Simulation summary

According to DFT-r2SCAN, Al on Zr's site next to La on Zr's site in monoclinic ZrO2 (P21/c) (charge -2) (remark: such values missed their lab check, which had only other elements) has a Zr 3d initial-state CLS (binding-energy scale, perfect-crystal reference) of one atom at a distance of 2.9 Å from the defect centre of -0.68 eV and a Zr 3d initial-state CLS (binding-energy scale, perfect-crystal reference) of one atom at a distance of 3.0 Å from the defect centre of -0.39 eV. According to DFT-r2SCAN, Ta on Hf's site next to a vacancy of Hf in HfZrO4 (Pc) (polar orthorhombic phase, Hf and Zr in alternate (001) planes, charge -3) (remark: such values missed their lab check, which had only other elements) has a Zr 3d initial-state CLS (binding-energy scale, perfect-crystal reference) of one atom at a distance of 2.9 Å from the defect centre of -0.58 eV, a Zr 3d initial-state CLS (binding-energy scale, perfect-crystal reference) of one atom at a distance of 3.2 Å from the defect centre of -0.48 eV, a Hf 4f initial-state CLS (binding-energy scale, perfect-crystal reference) of one atom at a distance of 4.1 Å from the defect centre of -0.63 eV and a Zr 3d initial-state CLS (binding-energy scale, perfect-crystal reference) of one atom at a distance of 4.8 Å from the defect centre of -0.72 eV.